First-principles data

With DFT-r2SCAN, we obtain for Sb substituting for Bi in SrCuBi (P-6m2) (1 in 8) a density of electronic states g(E) within roughly 0.4 eV on either side of the Fermi level of 0.226 states/eV per atom.
With DFT-r2SCAN, we obtain for the (001) surface plane of B1 PuSb (12.3 Å thick) (remark: doubtful: the cell isn't fully relaxed) a vacuum work function of 4.17 eV.
With MACE-MPA-0 (machine-learned potential), we obtain for the (100) surface plane of Y₅SiSe₄ (I4/m) (4.5 Å thick) a surface energy γ of 0.84 J/m².
Calculations on a neutral vacancy on the Te sublattice (site 2 of 2) in BaSn₅Te₆ (C2/m) (36 atoms per supercell) with DFT-r2SCAN yield an average outward displacement of the defect's nearest neighbors of -0.343 Å and a maximum change in position of a host atom of 1.058 Å.
With DFT-HSE06, we obtain for Hf₃GeCN (P3̄m1) an elastic stiffness coefficient c33 of 319.2 GPa, an elastic stiffness coefficient c44 of 136.5 GPa and a Voigt-Reuss-Hill Poisson ratio ν_VRH of 0.242.
Calculations on a neutral vacancy on the Al sublattice (5-fold site) in LaGaAl₃ (I4mm) (pure-element reservoirs, 45-atom supercell) with r2SCAN+D4 (remark: doubtful: it includes the strain energy of another functional's geometry) yield a defect formation enthalpy ΔHf of 0.58 eV.
With r2SCAN-L, we obtain for CeRu₂P₂ (I4/mmm) a density of electronic states g(E) within roughly 0.4 eV on either side of the Fermi level of 1.087 states/eV per atom.
Calculations on the (110) surface plane of Sc₃Ru₂Cu (P4/mmm) (9.1 Å thick) with DFT-HSE06 (remark: doubtful: it includes the strain energy of another functional's geometry) yield a surface energy γ of 1.95 J/m².
Calculations on InAl2Se3 (C2/m) with HSE06+D3 yield a calculated band gap Eg of 1.99 eV.
Calculations on a Rh dopant on an Al site in chalcopyrite AgAlSe₂ (1 out of 8) with DFT-r2SCAN yield a net spin magnetisation per cell of 2 Bohr magnetons and a maximum site-projected spin moment of 1.184 Bohr magnetons.
With r2SCAN+SOC, we obtain for a neutral vacancy on the S sublattice in AuAlS₂ (R3̄m) (pure-element reservoirs, 64-atom supercell) (remark: doubtful: it includes the strain energy of another functional's geometry) a defect formation enthalpy ΔHf of 2.31 eV.
With DFT-r2SCAN, we obtain for the (100) surface plane of Pd₈SbTe₂ (C2/m) (14.2 Å thick) a mean NN distance of 2.678 Å, a separation of the film's two opposite outermost atomic planes of 13.02 Å and a smallest interatomic separation of 2.595 Å.